crystal, functional, static permittivity, measured
8H-SiC, DFT (PBEsol), 11, "SiC (phase not stated, 6-layer polytype): static permittivity = 9.7 (given for both 3C and 6H polytypes)"